DFT results

amorphous InGaZnO_x (In/Ga/Zn molar ratio 4/1/1), O atom (bonded to 3 In and 1 Zn; 2.92 Å from the defect) at interstitial H (charge -1; as a hydroxyl; nearest metals Zn at 2.3 Å, In at 2.5 Å, In at 2.6 Å, In at 2.6 Å and In at 2.8 Å) by DFT (r2SCAN) (remark: not checked against measurements; a learned potential made the glass; it may ionize in a larger cell; metals trap two of the electrons, and in HSE06 such forms are almost never as stable as charge +1; without the cell's charged background, about 0.2 eV higher per unit of positive charge; with the core hole its sign may differ) → initial-state O 1s core-level binding energy shift relative to the O average in the defect-free film 0.05 eV, initial-state O 1s core-level binding energy shift relative to the same atom in the defect-free structure 0.00 eV
amorphous InGaZnO_x (In/Ga/Zn molar ratio 1/1/2), O atom (bonded to 2 Ga and 1 Zn; 2.98 Å from the defect) at interstitial H (charge -1; as a hydroxyl; nearest metals Ga at 2.3 Å, Zn at 2.4 Å, Zn at 2.5 Å, Ga at 2.6 Å and In at 2.8 Å) by DFT (r2SCAN) (remark: not checked against measurements; a learned potential made the glass; metals trap two of the electrons, and in HSE06 such forms are almost never as stable as charge +1; includes a lasting rearrangement of the glass; without the cell's charged background, about 0.2 eV higher per unit of positive charge; with the core hole its sign may differ) → initial-state O 1s core-level binding energy shift relative to the O average in the defect-free film 0.04 eV, initial-state O 1s core-level binding energy shift relative to the same atom in the defect-free structure 0.19 eV
amorphous InGaZnO_x (In/Ga/Zn molar ratio 4/2/3), O atom (bonded to 2 In, 1 Ga and 1 Zn; 3.65 Å from the defect) at interstitial H (charge -1; as a hydroxyl; nearest metals Zn at 2.7 Å, Ga at 2.7 Å, Zn at 2.7 Å, In at 2.8 Å and In at 3.0 Å) by DFT (r2SCAN) (remark: not checked against measurements; a learned potential made the glass; metals trap two of the electrons, and in HSE06 such forms are almost never as stable as charge +1; includes a lasting rearrangement of the glass; without the cell's charged background, about 0.2 eV higher per unit of positive charge; with the core hole its sign may differ) → initial-state O 1s core-level binding energy shift relative to the O average in the defect-free film 0.17 eV, initial-state O 1s core-level binding energy shift relative to the same atom in the defect-free structure -0.02 eV
amorphous In-Ga-Zn oxide (In:Ga:Zn = 1:2:1), O atom (bonded to 1 In and 2 Ga; 3.52 Å from the defect) at an O vacancy (charge 0; the missing O was bonded to 1 In, 1 Ga and 1 Zn; nearest metals Ga at 1.6 Å, Zn at 1.8 Å, In at 2.0 Å, Zn at 3.4 Å and Ga at 3.5 Å) by DFT (r2SCAN) (remark: not checked against measurements; a learned potential made the glass; with the core hole its sign may differ) → initial-state O 1s core-level binding energy shift relative to the O average in the defect-free film 0.02 eV, initial-state O 1s core-level binding energy shift relative to the same atom in the defect-free structure -0.06 eV
a-In-Ga-O (cation ratio In:Ga = 3:1), O atom (bonded to 3 In and 1 Ga; 3.22 Å from the defect) at an O vacancy (charge 0; the missing O was bonded to 3 In and 1 Ga; nearest metals Ga at 1.6 Å, In at 1.9 Å, In at 2.4 Å, In at 2.5 Å and In at 3.7 Å) by DFT (r2SCAN) (remark: not checked against measurements; a learned potential made the glass; with the core hole its sign may differ) → initial-state O 1s core-level binding energy shift relative to the O average in the defect-free film 0.40 eV, initial-state O 1s core-level binding energy shift relative to the same atom in the defect-free structure -0.22 eV
a-Ga-Zn-O (cation ratio Ga:Zn = 5:1), O atom (neighbours Ga at 1.88 Å (which has 4 O), Ga at 1.92 Å (5 O), Zn at 1.93 Å (5 O); 2.4 Å from the defect) at interstitial H (charge -1; as H on metal; nearest metals Ga at 1.7 Å, Ga at 2.0 Å, Ga at 2.5 Å, Zn at 2.9 Å and Ga at 3.1 Å) by DFT (r2SCAN) (remark: not checked against measurements; a learned potential made the glass; usually not the lowest form at this charge; without the cell's charged background, about 0.2 eV higher per unit of positive charge; with the core hole its sign may differ) → initial-state O 1s core-level binding energy shift relative to the O average in the defect-free film -0.78 eV, initial-state O 1s core-level binding energy shift relative to the same atom in the defect-free structure -0.73 eV
amorphous InGaZnO4 (cooled at 3 K/ps), O atom (bonded to 1 In, 1 Ga and 2 Zn; 3.73 Å from the defect) at an O vacancy (charge 0; the missing O was bonded to 1 In, 1 Ga and 2 Zn; nearest metals Ga at 1.6 Å, Zn at 1.9 Å, Zn at 2.5 Å, In at 2.5 Å and Ga at 3.5 Å) by DFT (r2SCAN) (remark: not checked against measurements; a learned potential made the glass; with the core hole its sign may differ) → initial-state O 1s core-level binding energy shift relative to the O average in the defect-free film -0.27 eV, initial-state O 1s core-level binding energy shift relative to the same atom in the defect-free structure -0.23 eV
amorphous InGaZnO_x (In/Ga/Zn molar ratio 5/1/3), O atom (bonded to 3 In; 2.94 Å from the defect) at an O vacancy holding one H (charge +1; as H on metal; the missing O was bonded to 2 In and 2 Zn; nearest metals Zn at 1.7 Å, In at 2.5 Å, In at 2.7 Å, Zn at 2.8 Å and Ga at 3.1 Å) by DFT (r2SCAN) (remark: not checked against measurements; a learned potential made the glass; includes a lasting rearrangement of the glass; without the cell's charged background, about 0.2 eV higher per unit of positive charge; with the core hole its sign may differ) → initial-state O 1s core-level binding energy shift relative to the O average in the defect-free film -0.30 eV, initial-state O 1s core-level binding energy shift relative to the same atom in the defect-free structure 0.12 eV
a-In-Ga-O (cation ratio In:Ga = 1:1), O atom (neighbours Ga at 1.83 Å (which has 4 O), In at 2.05 Å (5 O), In at 2.19 Å (6 O); 2.9 Å from the defect) at an O vacancy (charge 0; the missing O was bonded to 3 In; nearest metals In at 1.7 Å, In at 1.9 Å, In at 2.6 Å, Ga at 3.4 Å and Ga at 3.5 Å) by DFT (r2SCAN) (remark: not checked against measurements; a learned potential made the glass; with the core hole its sign may differ) → initial-state O 1s core-level binding energy shift relative to the O average in the defect-free film -0.19 eV, initial-state O 1s core-level binding energy shift relative to the same atom in the defect-free structure 0.36 eV
amorphous InGaZnO_x (In/Ga/Zn molar ratio 5/1/6), O atom (bonded to 1 In and 3 Zn; 3.89 Å from the defect) at an O vacancy (charge +2; the missing O was bonded to 2 In and 2 Zn; nearest metals In at 2.5 Å, Zn at 2.6 Å, Zn at 2.6 Å, Zn at 2.6 Å and In at 2.7 Å) by DFT (r2SCAN) (remark: not checked against measurements; a learned potential made the glass; without the cell's charged background, about 0.2 eV higher per unit of positive charge; with the core hole its sign may differ) → initial-state O 1s core-level binding energy shift relative to the O average in the defect-free film 0.52 eV, initial-state O 1s core-level binding energy shift relative to the same atom in the defect-free structure 0.36 eV
amorphous InGaZnO_x (In/Ga/Zn molar ratio 1/3/2), O atom (bonded to 1 In and 2 Ga; 2.91 Å from the defect) at an O vacancy holding one H (charge -1; as H on metal; the missing O was bonded to 1 Ga and 3 Zn; nearest metals Ga at 1.6 Å, Zn at 1.6 Å, Ga at 2.0 Å, Ga at 3.2 Å and Ga at 3.3 Å) by DFT (r2SCAN) (remark: not checked against measurements; a learned potential made the glass; it may ionize in a larger cell; metals trap two of the electrons, and in HSE06 such forms are almost never as stable as charge +1; without the cell's charged background, about 0.2 eV higher per unit of positive charge; with the core hole its sign may differ) → initial-state O 1s core-level binding energy shift relative to the O average in the defect-free film -0.73 eV, initial-state O 1s core-level binding energy shift relative to the same atom in the defect-free structure -0.19 eV
a-In-Zn-O (cation ratio In:Zn = 1:1), O atom (bonded to 3 In and 1 Zn; 3.08 Å from the defect) at interstitial H (charge +1; as a hydroxyl; nearest metals In at 2.6 Å, Zn at 2.6 Å, In at 2.7 Å, In at 2.9 Å and In at 3.0 Å) by DFT (r2SCAN) (remark: not checked against measurements; a learned potential made the glass; includes a lasting rearrangement of the glass; without the cell's charged background, about 0.2 eV higher per unit of positive charge; with the core hole its sign may differ) → initial-state O 1s core-level binding energy shift relative to the O average in the defect-free film 0.18 eV, initial-state O 1s core-level binding energy shift relative to the same atom in the defect-free structure 0.08 eV
amorphous InGaZnO_x (In/Ga/Zn molar ratio 3/1/1), O atom (bonded to 3 In and 1 Zn; 2.89 Å from the defect) at an O vacancy holding two H (charge +2; as one H on metal and a hydroxyl; the missing O was bonded to 3 In and 1 Ga; nearest metals Ga at 1.7 Å, In at 2.3 Å, In at 2.6 Å, In at 2.9 Å and In at 3.3 Å) by DFT (r2SCAN) (remark: not checked against measurements; a learned potential made the glass; without the cell's charged background, about 0.2 eV higher per unit of positive charge; with the core hole its sign may differ) → initial-state O 1s core-level binding energy shift relative to the O average in the defect-free film 0.15 eV, initial-state O 1s core-level binding energy shift relative to the same atom in the defect-free structure 0.14 eV
amorphous InGaZnO_x (In/Ga/Zn molar ratio 1/1/4), O atom (bonded to 4 Zn; 2.69 Å from the defect) at interstitial H (charge -1; as H on metal; nearest metals Zn at 1.7 Å, Zn at 1.7 Å, In at 2.8 Å, Ga at 3.0 Å and Zn at 3.4 Å) by DFT (r2SCAN) (remark: not checked against measurements; a learned potential made the glass; usually not the lowest form at this charge; without the cell's charged background, about 0.2 eV higher per unit of positive charge; with the core hole its sign may differ) → initial-state O 1s core-level binding energy shift relative to the O average in the defect-free film -0.48 eV, initial-state O 1s core-level binding energy shift relative to the same atom in the defect-free structure -0.12 eV
amorphous InGaZnO_x (In/Ga/Zn molar ratio 1/4/1), O atom (bonded to 2 In and 1 Ga; 3.23 Å from the defect) at interstitial H (charge -1; as a hydroxyl; nearest metals Ga at 2.4 Å, Zn at 2.6 Å, In at 2.8 Å, In at 2.9 Å and Ga at 3.2 Å) by DFT (r2SCAN) (remark: not checked against measurements; a learned potential made the glass; metals trap two of the electrons, and in HSE06 such forms are almost never as stable as charge +1; without the cell's charged background, about 0.2 eV higher per unit of positive charge; with the core hole its sign may differ) → initial-state O 1s core-level binding energy shift relative to the O average in the defect-free film -0.58 eV, initial-state O 1s core-level binding energy shift relative to the same atom in the defect-free structure -0.66 eV
amorphous InGaZnO_x (In/Ga/Zn molar ratio 2/1/1), O atom (bonded to 2 In and 1 Zn; 3.73 Å from the defect) at an O vacancy (charge 0; the missing O was bonded to 1 In, 1 Ga and 1 Zn; nearest metals Ga at 1.4 Å, In at 1.8 Å, Zn at 2.0 Å, In at 3.6 Å and In at 3.8 Å) by DFT (r2SCAN) (remark: not checked against measurements; a learned potential made the glass; with the core hole its sign may differ) → initial-state O 1s core-level binding energy shift relative to the O average in the defect-free film -0.17 eV, initial-state O 1s core-level binding energy shift relative to the same atom in the defect-free structure 0.05 eV